| Compound | Symmetry | Functional | Result |
|---|---|---|---|
| lithium cerium tin bromide LiCeSnBr₆ | P3̄1c | r2SCAN+U | magnetization 0.040 T |
| V-Fe-Pd compound VFe₂Pd₉ | P4/mmm | r2SCAN | magnetization 0.71 T; spin polarisation at the Fermi level -4 % |
| potassium sodium neptunium oxide KNaNpO₃ | P2₁/m | r2SCAN | magnetization 0.35 T |
| rubidium nickel indium bromide RbNiInBr₆ | P312 | r2SCAN+U+rVV10 | magnetization 0.078 T |